Crystal  Case  Theory  Force pulling the AlBr back (at 23.44 fs) [eV/Å]  Force pulling the AlBr back (at 50.71 fs) [eV/Å]  Force pulling the AlBr back (at 81.88 fs) [eV/Å]  Force pulling the AlBr back (at 120.84 fs) [eV/Å]  Force pulling the AlBr back (at 171.48 fs) [eV/Å]
clean Al(110) + 1.1 Br/nm²  recoil ejection of AlBr from the surface, 2.765 eV center-of-mass recoil of AlBr along the outward normal, with its Al atom 2.32 Å below the highest atom and 7 Al-Al bonds to the substrate, cell area 0.90 nm², T = 0 K, one trajectory  r2SCAN molecular dynamics  1.16  1.36  1.12  0.70  0.50